Calculated properties

crystal & space group & theory & result \\
\hline
ScZr$_{2}$Pt & No. 71 & r2SCAN & plasma frequency 3.41 eV; rms Fermi velocity 3.87 ×10⁵ m/s; resistivity times mean free path 17.7 ×10⁻¹⁶ Ω m²; lowest plasma frequency 2.32 eV; highest plasma frequency 4.45 eV; resistivity times mean free path along best axis 10.2 ×10⁻¹⁶ Ω m² \\
NbV$_{2}$Al$_{4}$ & No. 139 & r2SCAN & plasma frequency 2.15 eV; rms Fermi velocity 2.16 ×10⁵ m/s; resistivity times mean free path 26.9 ×10⁻¹⁶ Ω m²; lowest plasma frequency 1.99 eV; highest plasma frequency 2.22 eV; resistivity times mean free path along best axis 25.6 ×10⁻¹⁶ Ω m² \\
Mg$_{5}$Ag$_{2}$Ga$_{2}$ & No. 12 & r2SCAN & plasma frequency 5.05 eV; rms Fermi velocity 8.39 ×10⁵ m/s; resistivity times mean free path 17.3 ×10⁻¹⁶ Ω m²; lowest plasma frequency 4.67 eV; highest plasma frequency 5.28 eV; resistivity times mean free path along best axis 15.4 ×10⁻¹⁶ Ω m² \\
YMnNiSi$_{2}$ & No. 119 & r2SCAN & plasma frequency 4.00 eV; rms Fermi velocity 4.87 ×10⁵ m/s; resistivity times mean free path 17.8 ×10⁻¹⁶ Ω m²; lowest plasma frequency 3.55 eV; highest plasma frequency 4.79 eV; resistivity times mean free path along best axis 13.4 ×10⁻¹⁶ Ω m² \\
Ba$_{2}$RuPtGa$_{6}$ & No. 166 & r2SCAN & plasma frequency 2.54 eV; rms Fermi velocity 3.83 ×10⁵ m/s; resistivity times mean free path 30.5 ×10⁻¹⁶ Ω m²; lowest plasma frequency 2.18 eV; highest plasma frequency 2.70 eV; resistivity times mean free path along best axis 27.2 ×10⁻¹⁶ Ω m² \\
Nb$_{5}$VRu$_{4}$ & No. 123 & r2SCAN & plasma frequency 3.69 eV; rms Fermi velocity 2.97 ×10⁵ m/s; resistivity times mean free path 12.4 ×10⁻¹⁶ Ω m²; lowest plasma frequency 2.34 eV; highest plasma frequency 4.20 eV; resistivity times mean free path along best axis 9.50 ×10⁻¹⁶ Ω m² \\
Sc$_{2}$ZrGa$_{4}$ & No. 71 & r2SCAN & plasma frequency 2.92 eV; rms Fermi velocity 3.51 ×10⁵ m/s; resistivity times mean free path 21.4 ×10⁻¹⁶ Ω m²; lowest plasma frequency 1.87 eV; highest plasma frequency 3.62 eV; resistivity times mean free path along best axis 14.1 ×10⁻¹⁶ Ω m² \\
BaMg$_{2}$AuGe & No. 107 & r2SCAN & plasma frequency 4.15 eV; rms Fermi velocity 6.56 ×10⁵ m/s; resistivity times mean free path 19.3 ×10⁻¹⁶ Ω m²; lowest plasma frequency 3.84 eV; highest plasma frequency 4.71 eV; resistivity times mean free path along best axis 18.3 ×10⁻¹⁶ Ω m² \\
SrFeAl$_{3}$ & No. 221 & r2SCAN & plasma frequency 1.95 eV; rms Fermi velocity 3.90 ×10⁵ m/s; resistivity times mean free path 53.2 ×10⁻¹⁶ Ω m²; spin polarisation of current 38 % \\
Pt$_{7}$Ge & No. 225 & r2SCAN & plasma frequency 4.35 eV; rms Fermi velocity 3.12 ×10⁵ m/s; resistivity times mean free path 8.69 ×10⁻¹⁶ Ω m² \\
ScZr$_{3}$ & No. 25 & r2SCAN & plasma frequency 2.93 eV; rms Fermi velocity 3.46 ×10⁵ m/s; resistivity times mean free path 21.7 ×10⁻¹⁶ Ω m²; lowest plasma frequency 2.09 eV; highest plasma frequency 3.41 eV; resistivity times mean free path along best axis 16.1 ×10⁻¹⁶ Ω m² \\
GdNiBC & No. 129 & r2SCAN & plasma frequency 3.28 eV; rms Fermi velocity 5.16 ×10⁵ m/s; resistivity times mean free path 26.4 ×10⁻¹⁶ Ω m²; lowest plasma frequency 2.95 eV; highest plasma frequency 3.43 eV; resistivity times mean free path along best axis 24.5 ×10⁻¹⁶ Ω m² \\
Sc$_{6}$Ge$_{2}$SiTe$_{3}$ & No. 12 & r2SCAN & plasma frequency 2.18 eV; rms Fermi velocity 5.59 ×10⁵ m/s; resistivity times mean free path 58.8 ×10⁻¹⁶ Ω m²; lowest plasma frequency 2.06 eV; highest plasma frequency 2.26 eV; resistivity times mean free path along best axis 54.5 ×10⁻¹⁶ Ω m² \\
SnBiAsS & No. 25 & r²SCAN+rVV10 & plasma frequency 1.93 eV; rms Fermi velocity 7.85 ×10⁵ m/s; resistivity times mean free path 112 ×10⁻¹⁶ Ω m²; lowest plasma frequency 0.95 eV; highest plasma frequency 3.03 eV; resistivity times mean free path along best axis 51.5 ×10⁻¹⁶ Ω m² \\
Sc2Zn3Ge3 & Pmmm & r2SCAN & plasma frequency 5.54 eV; rms Fermi velocity 7.36 ×10⁵ m/s; resistivity times mean free path 13.0 ×10⁻¹⁶ Ω m²; lowest plasma frequency 5.40 eV; highest plasma frequency 5.71 eV; resistivity times mean free path along best axis 12.4 ×10⁻¹⁶ Ω m² \\
Y2Ni4AuAs3 & P-4m2 & r2SCAN & plasma frequency 3.81 eV; rms Fermi velocity 4.02 ×10⁵ m/s; resistivity times mean free path 14.8 ×10⁻¹⁶ Ω m²; lowest plasma frequency 2.70 eV; highest plasma frequency 4.25 eV; resistivity times mean free path along best axis 12.2 ×10⁻¹⁶ Ω m² \\
La12ScCo7 & R-3 & r2SCAN & plasma frequency 1.61 eV; rms Fermi velocity 1.76 ×10⁵ m/s; resistivity times mean free path 36.6 ×10⁻¹⁶ Ω m²; lowest plasma frequency 1.54 eV; highest plasma frequency 1.64 eV; resistivity times mean free path along best axis 34.9 ×10⁻¹⁶ Ω m² \\
EuCuOSe & No. 129 & r2SCAN & plasma frequency 1.39 eV; rms Fermi velocity 1.18 ×10⁵ m/s; resistivity times mean free path 38.1 ×10⁻¹⁶ Ω m²; lowest plasma frequency 0.81 eV; highest plasma frequency 1.60 eV; resistivity times mean free path along best axis 30.4 ×10⁻¹⁶ Ω m² \\
Mg$_{2}$Rh$_{3}$Sb & No. 164 & r2SCAN & plasma frequency 4.03 eV; rms Fermi velocity 5.35 ×10⁵ m/s; resistivity times mean free path 19.3 ×10⁻¹⁶ Ω m²; lowest plasma frequency 3.95 eV; highest plasma frequency 4.19 eV; resistivity times mean free path along best axis 19.2 ×10⁻¹⁶ Ω m² \\
BaPd$_{12}$B$_{6}$ & No. 166 & r2SCAN & plasma frequency 3.16 eV; rms Fermi velocity 3.86 ×10⁵ m/s; resistivity times mean free path 19.9 ×10⁻¹⁶ Ω m²; lowest plasma frequency 2.87 eV; highest plasma frequency 3.29 eV; resistivity times mean free path along best axis 19.0 ×10⁻¹⁶ Ω m² \\
SrCaIrAl & No. 160 & r²SCAN+rVV10 & plasma frequency 3.29 eV; rms Fermi velocity 4.61 ×10⁵ m/s; resistivity times mean free path 22.6 ×10⁻¹⁶ Ω m²; lowest plasma frequency 3.16 eV; highest plasma frequency 3.36 eV; resistivity times mean free path along best axis 22.3 ×10⁻¹⁶ Ω m² \\
AgIrVO$_{6}$ & No. 163 & r2SCAN & plasma frequency 0.72 eV; rms Fermi velocity 1.19 ×10⁵ m/s; resistivity times mean free path 122 ×10⁻¹⁶ Ω m²; lowest plasma frequency 0.69 eV; highest plasma frequency 0.74 eV; resistivity times mean free path along best axis 118 ×10⁻¹⁶ Ω m² \\
Sc$_{2}$CoZn & No. 63 & r2SCAN & plasma frequency 4.00 eV; rms Fermi velocity 4.68 ×10⁵ m/s; resistivity times mean free path 16.0 ×10⁻¹⁶ Ω m²; lowest plasma frequency 3.67 eV; highest plasma frequency 4.28 eV; resistivity times mean free path along best axis 13.8 ×10⁻¹⁶ Ω m² \\
SrRuZn$_{3}$ & No. 221 & r2SCAN & plasma frequency 4.01 eV; rms Fermi velocity 6.08 ×10⁵ m/s; resistivity times mean free path 20.3 ×10⁻¹⁶ Ω m² \\